MnZn2Ga (P4/mmm) / r2SCAN meta-GGA / enthalpy of formation: -0.13 eV atom⁻¹
Ni2Te4I (R-3m) / r2SCAN+rVV10 / mass density: 7.32 g/cm³ / E_hull (compound itself excluded from the hull): 4 meV/atom / cohesive energy Ec: 3.27 eV atom⁻¹ / total DOS at the Fermi energy: 0.26 per eV per atom
K2PtAs2Se6 (P-3) / evGW0 / calculated bandgap: 1.63 eV
LuCo3CuB (P6/mmm), (0001) surface / r2SCAN meta-GGA / r2SCAN-calculated hydrogen adsorption energy ΔE_H: -0.69 eV / r2SCAN-calculated sulfur adsorption energy ΔE_S: -2.51 eV / E_ads(H) − E_ads(S) (r2SCAN): 1.82 eV